Calculations on W4Se3Te5 [Pm, monoclinic] with PBE+D3(BJ) yield a density of states within about 0.4 eV of the Fermi energy of 0.269 states/eV per atom.
With PBEsol, we obtain for LuYLa2O6 [P3m1, trigonal] a theoretical band-gap energy of 4.05 eV.